polar orthorhombic (Pca21) HfO2 with Ba on 3.12% of the cation sites and compensating vacancies on 1.56% of the O sites ((001) film, -1% biaxial strain, one Hf31BaO63 SQS) was studied in r²SCAN+rVV10, where its cell volume per cation equals 32.97 Å^3, its average polar anion displacement relative to the fluorite structure equals 0.298 angstrom and its mean of the two in-plane normal stresses (positive in tension) equals -4.7 GPa.
layered hexagonal (held flat) AlN with Sc on 41.7% of the cation sites (clamped to the wurtzite phase's (0001) plane at -3% biaxial strain, one quasi-random Al28Sc20N48 cell) was studied in r²SCAN+rVV10, where its cell volume per cation equals 20.66 Å^3, its axial ratio c/a equals 1.444 and its mean of the two in-plane normal stresses (positive in tension) equals -43.5 GPa.